Calculated properties

Ge-doped antipolar orthorhombic Pbca ZrO$_2$ with 6.25% of the cation sites occupied by Ge, Zr$_{30}$Ge$_2$O$_{64}$ SQS supercell, one configuration, matched to the polar phase's (111) plane at -3% biaxial strain, own lowest-energy orientation by r2SCAN+rVV10 => CN_eff(Ge) 5.8, average bond distance of Ge to its bonded neighbors 1.930 Å, CN_eff(Zr) 6.7, average bond distance of Zr to its bonded neighbors 2.128 Å, CN_eff(O) 3.3, average bond distance of O to its bonded neighbors 2.109 Å